formula; symmetry; theory; formation energy per O atom by the RPA [eV]
orthorhombic LaInO3; -; derived from the RPA on formation and cohesion (on r2SCAN's orbitals); -4.63
LaCuNb2O7; P4/mmm, #123; derived from the RPA on formation and cohesion (on r2SCAN's orbitals); -4.25
MgZrO3; R3c, #161; derived from the RPA on formation and cohesion (on r2SCAN's orbitals); -5.64
scheelite-type BaMoO4; I41/a; derived from the RPA on formation and cohesion (on r2SCAN's orbitals); -3.98
pyrochlore-type La2Zr2O7; -; derived from the RPA on formation and cohesion (on r2SCAN's orbitals); -5.88